DFT results

According to r²SCAN+rVV10, KSbS$_2$ in C2/c has a theoretical density of 3.26 g/cc, an energy above the convex hull of competing phases of -24 meV atom⁻¹ and a cohesive energy of 3.34 eV/atom. Experimentally, it has a density of 3.26 g/cm³ (monoclinic, X-ray density).

According to HSE06 hybrid DFT, KAg$_3$S$_2$ in P$\bar{3}$m1 has a theoretical direct band gap of 2.97 eV.

At the r2SCAN meta-GGA level, Ta$_2$O$_5$ in I$\bar{4}$m2 shows a theoretical density of 7.55 g/cc, an energy above the convex hull of competing phases of 61 meV atom⁻¹ and a cohesive energy of 7.33 eV/atom. Measurements on Ta2O5 (orthorhombic) find a density of 8 g/cm³. Measurements on Ta2O5 (phase not stated) find a cohesive energy of 7.16 eV per atom (atomization enthalpy at 298 K, from measured heats, thermochemical cycle).

According to r2SCAN meta-GGA, Li$_2$Be$_2$O$_3$ in Pnnm has a cell volume per atom of 7.3 Å³ per atom.

According to r²SCAN+U, ZnNiMnO$_4$ in Imma has a theoretical density of 5.67 g/cc and an energy above the convex hull of competing phases of 20 meV atom⁻¹.

At the r²SCAN+U level, Rb2Mn4O3F9 in R3 shows a theoretical density of 3.84 g/cc and an energy above the convex hull of competing phases of 47 meV atom⁻¹.

At the r²SCAN+U+rVV10 level, TlCrCl$_3$ in Pnma shows a theoretical density of 4.96 g/cc and an energy above the convex hull of competing phases of -13 meV atom⁻¹.

According to the learned potential PET-OMATPES, at its own relaxed structure and not DFT's, Li4LaNi2N3 in R-3m has an equilibrium volume predicted by a machine-learned interatomic potential of 12.26 Å³ per atom, a formation energy from a machine learning potential at its own optimized geometries of -0.607 eV/atom and a MLIP energy above competing phases (MLIP-relaxed structures) of 38 meV atom⁻¹.